Simulation summary

Formula & Space group & Functional & Remark & Result \\
\hline
rocksalt HfC & Fm-3m & RPBE & - & density of states within about 0.4 eV of the Fermi level 0.147 states/eV per atom; Drude plasma energy (mean over directions) 3.561 eV; resistivity times mean free path, ρλ (mean over directions) 27.23 10⁻¹⁶ Ω m² \\
ordered Ta$_{0.75}$Nb$_{0.25}$C & Pm-3m & DFT-PBE & doubtful & density of states within about 0.4 eV of the Fermi level 0.324 states/eV per atom \\
L12 ScRh$_{3}$ & - & WC & - & density of states within about 0.4 eV of the Fermi level 0.914 states/eV per atom \\
hcp Al & P63/mmc & DFT (LDA) & - & density of states within about 0.4 eV of the Fermi level 0.405 states/eV per atom \\
ZrScNi$_{4}$Si$_{4}$ & Cmmm & DFT (r2SCAN) & - & density of states within about 0.4 eV of the Fermi level 0.590 states/eV per atom \\
Hf$_{2}$TiB$_{6}$ & R-3m & DFT-PBEsol & - & density of states within about 0.4 eV of the Fermi level 0.109 states/eV per atom; shear modulus (Hill average) 255.3 GPa; Young's modulus (Hill average) 579.1 GPa; highest zone-centre vibration of the computed cell 850.9 cm⁻¹; energy of mixing from TiB2 and HfB2 in the P6/mmm structure 23.62 meV/atom; Poisson's ratio (Hill average) 0.134 \\
Ru$_{3}$Rh & Pm-3m & DFT-PBEsol & - & density of states within about 0.4 eV of the Fermi level 1.016 states/eV per atom; shear modulus (Hill average) 220.5 GPa; Young's modulus (Hill average) 542.0 GPa; highest zone-centre vibration of the computed cell 182.7 cm⁻¹; Poisson's ratio (Hill average) 0.229; longitudinal speed of sound in a polycrystal 7.056 km/s \\
CaF2-type CoSi$_{2}$ & - & TPSS & - & density of states within about 0.4 eV of the Fermi level 0.320 states/eV per atom \\
Nb3V & Fm-3m & BLYP & - & density of states within about 0.4 eV of the Fermi level 1.552 states/eV per atom; energy of mixing from V and Nb in the Im-3m structure 46.88 meV/atom \\
Si$_{4}$GeC$_{3}$ & P-43m & DFT (LDA) & doubtful & density of states within about 0.4 eV of the Fermi level 0.092 states/eV per atom \\
Zr$_{3}$V & Fm-3m & WC & - & density of states within about 0.4 eV of the Fermi level 1.538 states/eV per atom; spin polarisation near the Fermi level -4.88 %; largest spin moment on one atom 1.638 μB \\
MgTiB$_{4}$ & Pmmm & DFT (LDA) & - & density of states within about 0.4 eV of the Fermi level 0.264 states/eV per atom; shear modulus (Hill average) 200.2 GPa; Young's modulus (Hill average) 458.3 GPa; highest zone-centre vibration of the computed cell 895.4 cm⁻¹; Poisson's ratio (Hill average) 0.145; longitudinal speed of sound in a polycrystal 11.41 km/s \\
Pd & Fm-3m & PW91 & doubtful & density of states within about 0.4 eV of the Fermi level 1.593 states/eV per atom \\
ZnOsO$_{4}$ & P2/c & DFT-PBEsol & - & density of states within about 0.4 eV of the Fermi level 0.596 states/eV per atom; shear modulus (Hill average) 60.62 GPa; Young's modulus (Hill average) 160.9 GPa; Poisson's ratio (Hill average) 0.327; longitudinal speed of sound in a polycrystal 5.375 km/s; transverse speed of sound in a polycrystal 2.723 km/s \\
fcc Ag & - & rSCAN & - & density of states within about 0.4 eV of the Fermi level 0.264 states/eV per atom \\
Ru$_{2}$RhAl$_{3}$ & P-3m1 & DFT-PBE & doubtful & density of states within about 0.4 eV of the Fermi level 0.515 states/eV per atom \\